Calculated properties

LAK gives AlAg in P4/mmm (remark: doubtful: it includes the strain energy of another functional's geometry) a mixing energy relative to Al and Ag in the Fm-3m structure of 123.8 meV per atom.